Calculated properties

When ordered AlSeCl₀.₅Br₀.₅ (space group No. 25) (-1.2% biaxial strain in the (001) plane) is calculated with PBE+D3(BJ), the volume is 22 Å³/atom.

We ran DFT (PBEsol) on AlTiIn₂SbAs₃ (space group No. 8) and found that its volume is 27 Å³/atom.

When SnSSe (space group No. 8) (-1% uniaxial strain along [010]) is calculated with PBE+D3(BJ), the volume is 24 Å³/atom.

We ran rev-vdW-DF2 on PbAlTe (space group No. 166) and found that its volume is 32 Å³/atom.